Simulation summary

crystal  space group  case  theory  remark  result
Bi single atom on free-standing 1L 1T-PtSe2 with one V_Pt  -  -  rev-vdW-DF2 on r2SCAN+rVV10 geometries  not checked against measurements  through-sheet diffusion barrier from above, starting at the landing site 1.17 eV; E_b(bottom→top) through the sheet, referenced to the landing site 2.55 eV
TS for inward diffusion of H at Pt(111)  -  the most weakly bound atom of an adsorbed layer of 14.8 H atoms/nm² (7 per cell), with the others left on the surface, between its most stable site on the surface and that up to 2.15 Å deep  rev-vdW-DF2  -  maximum displacement d_max of any host atom in response to all H in the supercell 0.36 Å; substrate deformation energy per supercell caused by all its H atoms 0.61 eV
single Cu adatom on Cu(110) under 3% biaxial tensile strain  -  -  r2SCAN+rVV10  -  nearest-neighbour distance to Cu at the saddle point for the most facile hop 2.31 Å; height above the topmost atom of the clean surface at the saddle point of the lowest-barrier hop 1.05 Å; q_Bader at the saddle point of the easiest hop 0.00 e; magnitude of the adatom's Hirshfeld spin moment at the transition state of the lowest-barrier hop 0.00 Bohr magnetons
CaRh2Ge2  I4/mmm  r2SCAN structure  LAK  -  ballistic-limit conductance per cross-sectional area, current crossing the (001) plane 0.486 ×10¹⁵ S/m²; ballistic-limit conductance per cross-sectional area, current crossing the (100) plane 0.368 ×10¹⁵ S/m²; ballistic-limit conductance per cross-sectional area, current crossing the (110) plane 0.368 ×10¹⁵ S/m²; ballistic-limit conductance per cross-sectional area, current crossing the (101) plane 0.392 ×10¹⁵ S/m²; ballistic-limit conductance per cross-sectional area, current crossing the (111) plane 0.376 ×10¹⁵ S/m²
gas-phase dissociative attachment (e + P(NCO)3 → NCO + P(NCO)2⁻)  -  -  B2GP-PLYP-D3(BJ)//ωB97X-D3(BJ)  not checked against measurements  0 K thermochemical threshold energy 2.02 eV
SiO2 on (001)-oriented Si0.5Ge0.5 strained to match the silicon lattice  -  O atom (bonded to 2 Si at 1.61 Å with an angle of 144°; 5.7 Å into the amorphous SiO2 from the interface) in a stack  HSE06 ΔSCF  atoms' shifts narrowly missed their lab check; one small model of the interface; the alloy is an ordered stand-in  O 1s XPS peak shift towards higher binding energy from the average position inside the amorphous SiO2 -0.01 eV
bare Ru(0001)  -  reaction [C2H5O]* + Ru(PhEt)(Et-chd) → [C2H5O]Ru(PhEt)* + Et-chd (Ru(PhEt)(Et-chd) = (1-ethyl-1,4-cyclohexadiene)(ethylbenzene)ruthenium) at a full inhibitor layer of ethanol (bound by EtOH → C2H5O* + ½ H2; 5.7 per nm²), 1.57 nm² cell  rev-vdW-DF2//r2SCAN+rVV10  not checked against measurements; from a constrained structure, not a true saddle; the products lie above the transition state  apparent barrier (transition state vs. separated reactants) 1.83 eV
ZrO2, tetragonal, S.G. P42/nmc, 6.25% of cation sites occupied by Ge  -  stress-free, one quasi-random Zr30Ge2O64 cell  HSE06 on r2SCAN+rVV10 geometries  the same calculation in r2SCAN+rVV10 missed its lab check  total energy difference with respect to the polar Pca2_1 polymorph -13.5 meV per formula unit
gaseous CrI  -  name: chromium monoiodide  PBE0-D3(BJ)//ωB97X-D3(BJ)  not checked against measurements; a ground state's spin is unsure  electron affinity (adiabatic) 1.38 eV
clean Mo(110) surface  -  O atom (bonded to C, and to Mo of the surface) of intact adsorbed Mo(CO)6, coverage 0.89 per nm²  PBEsol ΔSCF on r2SCAN+rVV10 geometries  its lab check passed, but had no case like this; partly dissociated, with a bond stretched by over 18%  Fermi-referenced O 1s XPS binding energy calibrated to a single measured peak 531.20 eV
gaseous TiCl3(SMe)  -  name: trichloro(methanethiolato)titanium  ωB97M-V//ωB97X-D3(BJ)  -  cation energy change on optimisation from the neutral molecule's geometry -0.48 eV; energy of the relaxed anion relative to the anion at the neutral geometry -0.49 eV
monoclinic ZrO2  P21/c  interstitial Cr  HSE06  a lower state may be missing; less sure for a partly filled d or f shell; a charge may not be stable; the host's gap may be too narrow; this method missed its lab check  charge-state transition level (0/+) referenced to the VBM 4.84 eV; charge-state transition level (0/+) under the CBM 0.42 eV; charge-state transition level (-/0) referenced to the VBM 5.01 eV; charge-state transition level (-/0) under the CBM 0.26 eV
monoclinic (P21/c) Hf0.5Zr0.5O2 with Ga on 6.25% of the cation sites and compensating vacancies on 1.56% of the O sites  -  clamped to the polar phase's (001) plane at +2% biaxial strain, in its own lowest orientation, one quasi-random Hf15Zr15Ga2O63 cell  r2SCAN  not checked against measurements  minimum pseudocubic lattice parameter 5.137 Å; intermediate-length cell edge in the pseudocubic setting 5.139 Å; largest pseudocubic lattice parameter 5.369 Å
post-reaction complex of the silylation Al(CH3)2Cl + SiHCl3 → Al(SiCl3)(CH3)2 + HCl in the gas phase  -  singlet  ωB97M-V//ωB97X-D3(BJ)  not checked against measurements  H − H(separated reactants) at 298 K 117.0 kJ mol⁻¹
In-Ga-Zn oxide (amorphous, 2:1:2 metal atomic ratio)  -  O atom (bonded to 1 In, 1 Ga and 1 Zn at 1.93 to 2.08 Å), defect-free, quenched sample 3  r2SCAN with semicore states  such values missed their lab check; a learned potential made the glass  ¹⁷O NMR quadrupolar coupling parameter C_Q 3.49 MHz
F⁻ production by DEA to gas-phase CF2CFCF2 with CF2CFCF as the neutral fragment  -  parent molecule: pentafluoroallyl radical  ωB97M-V//ωB97X-D3(BJ)  not checked against measurements  0 K thermochemical threshold energy 0.99 eV
amorphous phase of InGaZnO4 (3 K/ps quench)  -  O atom (bonded to 1 In, 1 Ga and 1 Zn; 2.55 Å from the defect) at an O vacancy (charge +2; the missing O was bonded to 2 In, 1 Ga and 1 Zn; nearest metals Zn at 2.0 Å, In at 2.4 Å, Ga at 2.6 Å, In at 2.8 Å and Zn at 3.2 Å)  HSE06 on r2SCAN geometries  such values missed their lab check; a learned potential made the glass  ¹⁷O NMR quadrupolar coupling parameter C_Q 6.20 MHz
an isolated pair of neutral I and Au atoms  -  lowest electronic state found, classical scattering by the repulsive part of the potential, by centre-of-mass energy  scalar-relativistic ωB97M-V  not checked against measurements  momentum-transfer cross section at 100 eV 5.79 Å²; momentum-transfer cross section at 300 eV 3.89 Å²; momentum-transfer cross section at 1000 eV 2.28 Å²; momentum-transfer cross section at 3000 eV 1.28 Å²
pseudomorphic Co/c-TaN(100) with a clean substrate surface  -  -  rev-vdW-DF2  the same calculation in r2SCAN+rVV10 missed its lab check on wetting; includes a change of the substrate itself; a soft, vacancy-free slab, unlike the real crystal; the slab's layers can slide, which moves energies by 0.2 eV  formation energy per atom of monolayer 3 relative to the unstrained bulk metal 0.11 eV
a-Al2O3 slab with 7.2 surface OH per nm²  -  reaction O-H* + Ru(EtCp)2 → O-Ru(EtCp)* + EtCpH (Ru(EtCp)2 = bis(ethylcyclopentadienyl)ruthenium) at a full inhibitor layer of (dimethylamino)trimethylsilane (bound by SiMe3(NMe2) + H* → SiC3H9* + C2H7N; 2.7 per nm²), 1.11 nm² cell  rev-vdW-DF2//r2SCAN+rVV10  not checked against measurements; a higher saddle may lie on the way; from a constrained structure, not a true saddle; one patch of a glass that a learned potential made; the slab has a lower form  apparent barrier (transition state vs. separated reactants) 2.94 eV; activation energy from the adsorbed state 3.65 eV; E_TS(inhibited) − E_TS(uninhibited), each at its best site 2.00 eV
aq. H2SO5 oxidation of Si(GeH3)(OH)2-GeH3 (Si-Ge bond, SiGe cluster model)  -  3 further explicit waters, etchant at 1 mol/L, its parts already together, one-step oxidation  ωB97M-V/C-PCM//B3LYP-D4  this method missed its lab check; a structure keeps a stray imaginary mode; ωB97M-V's barriers for Ge and SiGe are far above those from measured etch rates  overall free-energy barrier ΔG‡ (25 °C, largest climb from the reactants or any earlier minimum) 106.8 kJ mol⁻¹; log₁₀(k_TST/s⁻¹) per bond (25 °C, [preassociated etchant] = 1 M) -5.9
threefold-coordinated As with a dangling bond (bonded to one Al, one Ga and one In) near the interface of Al₂O₃ on As-terminated (001) In₀.₅Ga₀.₅As  -  1.1 Å into the In0.5Ga0.5As from interface 1, the upper As-terminated (001) face of In0.5Ga0.5As against Al2O3, total charge 0, reaction: As• + H2 → As-H + H  HISS + transition-state theory with a kT/h prefactor  one path at one site in one model; the released atom ends up bonded, not free; more than one step, with one saddle converged; not checked against measurements  lg(k_f/s⁻¹), ZPE-corrected, at 125 °C 3.2; lg(k_f/s⁻¹), ZPE-corrected, at 400 °C 7.4; base-10 logarithm of the reverse rate constant (s⁻¹) including zero-point energy at 125 °C -1.7; base-10 logarithm of the reverse rate constant (s⁻¹) including zero-point energy at 400 °C 4.5
neutral complex [Ni(C4H2O4)(H2O)5] in water  -  octahedral, triplet, ligand bound by 1 carboxyl O; ligand, in any protonation state: maleate  ωB97M-V/SMD//B3LYP-D4 with 12 explicit outer waters  -  total outer-water charge (IAO) -0.03 e
HfO2:Sr (3.12 cat%) in the monoclinic P21/c phase with compensating V_O on 1.56% of sites  -  clamped to the polar phase's (111) plane at -2% biaxial strain, in its own lowest orientation, one quasi-random Hf31SrO63 cell  r2SCAN+rVV10  not checked against measurements; the monoclinic phase is strongly distorted  minimum pseudocubic lattice parameter 5.037 Å; intermediate-length cell edge in the pseudocubic setting 5.135 Å; largest pseudocubic lattice parameter 5.340 Å